Simulation summary

Task: estimate the DFT (r2SCAN) result for CsCuF6 (cesium copper fluoride) (space group R-3m).
Answer: E_form -1.65 eV atom⁻¹

Task: estimate the DFT (PBE) result for Ru2TiSb (space group I4/mmm).
Answer: E_form -0.38 eV atom⁻¹

Task: estimate the DFT (r2SCAN) result for Co2GeSiS6 (space group P42cm).
Answer: E_form -0.53 eV atom⁻¹

Q: What does r2SCAN+U give for Mn2TiO5 (manganese titanium oxide) (space group Cmc21)?
A: The E_form is -2.44 eV atom⁻¹.

Q: What does DFT (r2SCAN) give for Cs2PdF4 (cesium palladium fluoride) (space group I4/mmm)?
A: The E_form is -2.37 eV atom⁻¹.

Task: estimate the r2SCAN+D4 result for Sb4H3Cl9 (space group Pm).
Answer: E_form -0.73 eV atom⁻¹

Task: estimate the r2SCAN+rVV10 result for Rb2In3Br9 (rubidium indium bromide) (space group P-3m1).
Answer: E_form -1.25 eV atom⁻¹

Q: What does r2SCAN+rVV10 give for Tl2PbTe2 (thallium lead telluride) (space group R-3m)?
A: The E_form is -0.39 eV atom⁻¹.

Task: estimate the DFT (r2SCAN) result for KZn4Sb3 (potassium zinc antimonide) (space group P4/mmm).
Answer: E_form -0.21 eV atom⁻¹

Q: What does r2SCAN+rVV10 give for Cs4PtCl2 (cesium platinum chloride) (space group I4/mmm)?
A: The E_form is -1.33 eV atom⁻¹.

Task: estimate the DFT (r2SCAN) result for EuNi4Cu intermetallic (space group P6/mmm).
Answer: E_form -0.13 eV atom⁻¹

Task: estimate the HSEsol result for Cs2SbIBr6 (space group Fm-3m).
Answer: E_form -1.03 eV atom⁻¹

Q: What does r2SCAN+rVV10 give for BiAsPoSe2 (space group P21/c)?
A: The E_form is -0.16 eV atom⁻¹.

Q: What does DFT (PBE) give for Th2SbN2 (space group Cmce)?
A: The E_form is -1.52 eV atom⁻¹.

Q: What does DFT (PBE) give for V5MoSi2 (space group P42/mcm)?
A: The E_form is -0.46 eV atom⁻¹.

Q: What does DFT (r2SCAN) give for ThCrAsO (space group P4/nmm)?
A: The E_form is -2.12 eV atom⁻¹.